Computed values

Calculations on ZrGe2O6 in P-31m (element: O) with r²SCAN, with a core hole yield an average O 1s binding energy (core-hole method) of 528.34 eV and a ΔE_B of O 1s (max − min over sites) of 0.00 eV.